Calculated properties

## TiO2 crystallized in the anatase phase, (001) layer biaxially strained by +1%, I41/amd space group
PBEsol results
remark: not checked against measurements
elastic strain energy relative to the stress-free state: 5.9 meV per formula unit
mean biaxial stress (negative if compressive): 2.9 GPa

## chlorine substituting for oxygen in amorphous indium gallium zinc oxide (In:Ga:Zn = 1:3:6), O site with Zn nearest neighbors at 1.93, 1.98, 2.00 and 2.11 Å before doping, EC − EF = 0, energies referred to ½Cl2 and ½O2
r2SCAN results
remark: a learned potential made the glass; not checked against measurements; one site in one model
defect formation energy E^f[X^q] for q = +1: 0.90 eV

## 4H-SiC(0001) slab with one H adsorbed on every first-layer Si atom, band of the rock of CH3 bonded to Si (the 3rd highest in wavenumber of 3 such; one mode per cell) at the reacting site after the step Si-H* + SiMe3(NMe2) → Si-SiMe3* + HNMe2, lateral cell size 1.0 nm²
PBEsol results
remark: not checked against measurements; the product may have lower forms
IR intensity per cell with the field normal to the surface: 0.1 km/mol

## GaN:Te (P63mc, [Te] = 1.2×10²¹ cm⁻³, 2.78% of N sites), periodically doped with neutral impurities, r2SCAN cell parameters from before doping, excluding SOC
LAK on r²SCAN geometries results
remark: not checked against measurements
penetration of the Fermi level into the rigid conduction band of the undoped host filled with as many electrons: 1.299 eV
D(EF) for rigid bands of the pure host at matched electron density: 2e+21 per eV per cm³